Hf3Sb [Pm-3m] by r²SCAN => ρ 12.77 g/cm3, mean nearest-neighbour distance 3.114 angstrom, cell parameter a 4.404 angstrom, ⟨d⟩ from the Hf site to its 12 NNs 3.114 angstrom; vs expt.: Hf3Sb (Fe3P type, I-4): density = 12.37 g/cm³ (X-ray density, X-ray powder diffraction)
CuZnSn₂O₆ [R3, No. 146] by TASK => maximum local spin moment 0.684 Bohr magnetons
BaPbF₆ [R3̄m, No. 166], using the BaMoF₆ cell parameters by PBEsol+U+SOC => computed minimum direct band gap 3.271 eV
ZnSn2C3N6 [C2/m], at 16 GPa by HISS+SOC => V/N 11.7 Å^3/atom
TiZn [P4/mmm] by HSE => V/N 15.6 Å^3/atom
GaAl₂N₂Sb [P2₁, No. 4] by GGA-PBEsol => harmonic average of the effective mass of holes over crystal directions 0.389 m_0, Hill-averaged shear modulus G_H 61.57 GPa, E_VRH 158.6 GPa, polycrystalline Poisson's ratio ν (Hill average) 0.288, longitudinal wave velocity of the polycrystalline aggregate 6.367 km s⁻¹
Rb₂AsCl₅ [I4mm, No. 107] by DFT-LDA => V/N 28.0 Å^3/atom
IrB [P6₃/mmc, No. 194] by GGA-PBEsol => elastic constant C33 375.7 GPa, elastic constant C44 182.9 GPa, polycrystalline Poisson's ratio ν (Hill average) 0.317, longitudinal wave velocity of the polycrystalline aggregate 5.731 km s⁻¹, polycrystalline shear wave velocity 2.969 km s⁻¹, θ_D from elastic constants 454.0 K
RuRhGa₂ [P4/mmm, No. 123] by r²SCAN => computed E_gap 0.00 eV
HfNb₂N [P4/nmm, No. 129] by GGA-PBEsol => lowest zone-centre optic mode frequency (negative when imaginary) 71.17 1/cm
In₂Ga₄AlSb₇ [Imm2, No. 44] by AM05 => computed E_gap 0.00 eV
Ag₂HgSiS₂Se₂ [Fmm2, No. 42] by r²SCAN => harmonic average of the effective mass of holes over crystal directions 0.682 m_0